Computed values

| Crystal | Symmetry | Case | Theory | Lowest ω_opt(Γ) (< 0 if imaginary) [cm-1] |
|---|---|---|---|---|
| ordered Mg1.5Cd0.5OS | C2 | - | SevenNet-l3i5+D3(BJ) (machine-learned potential) | 88.96 |
| HgTe3Zn2 | P3m1 | +1.2% shear, axes [1-100] and [11-20] | PBEsol | 23.13 |